Computed values

amorphous Al2O3 on amorphous InGaZnO4, O atom (bonded to 2 Al at 1.72 Å with an angle of 133°; 2.8 Å from the defect's centre; 2.1 Å into the amorphous Al2O3 from the interface) at an O vacancy with added N (charge -1; 1.8 Å into the amorphous Al2O3 from the interface) in a stack; PBEsol ΔSCF on HSE06 geometries (remark: atoms' shifts narrowly missed their lab check; one small model of the interface); O 1s core-level shift relative to the same atom in the defect-free structure -0.59 eV; initial-state contribution to the O 1s core-level shift relative to the same atom without the defect -0.49 eV; core-hole screening contribution to the O 1s shift with respect to the same atom in the absence of the defect -0.10 eV
hydroxylated cubic bixbyite In$_{2}$O$_{3}$(111) (3.4 bridging OH/nm²), O atom (in CH4InO; bonded to H and In; accepting an H bond from O) of the adsorbed product of the step O-InMe2* + H2O → O-InMe(OH)* + CH4 (earlier: InMe3 binds at O-H and loses Me as CH4), areal coverage of 0.56 per square nanometer; PBEsol ΔSCF on r2SCAN+rVV10 geometries (remark: not checked against measurements; the product may have lower forms); XPS chemical shift of O 1s vs. O bonded to 2 H in H$_{2}$O(g) -4.01 eV
amorphous gallium-zinc oxide (2:1 Ga:Zn), O atom (neighbours Ga at 1.83 Å (which has 4 O), Ga at 1.93 Å (4 O), Ga at 2.11 Å (5 O); 1.51 Å from the defect) at an O vacancy (charge +2; the missing O was bonded to 3 Ga; nearest metals Ga at 1.9 Å, Ga at 1.9 Å, Ga at 2.1 Å, Ga at 3.2 Å and Zn at 3.5 Å); HSE06 ΔSCF on r2SCAN geometries (remark: not checked against measurements; a learned potential made the glass; includes a lasting rearrangement of the glass; without the cell's charged background, about 0.2 eV higher per unit of positive charge); O 1s XPS binding energy shift vs. the mean over O atoms in the defect-free film 0.44 eV
amorphous indium-zinc oxide (1:2 In:Zn), O atom (of a hydroxyl; neighbours In at 2.12 Å (which has 6 O), In at 2.14 Å (6 O); H at 0.978 Å; 0.98 Å from the defect) at interstitial H (charge +1; as a hydroxyl; nearest metals Zn at 2.3 Å, In at 2.5 Å, In at 2.6 Å, In at 2.8 Å and In at 2.9 Å); LAK ΔSCF on r2SCAN geometries (remark: a learned potential made the glass; without the cell's charged background, about 0.2 eV higher per unit of positive charge); O 1s XPS binding energy shift vs. the mean over O atoms in the defect-free film 1.07 eV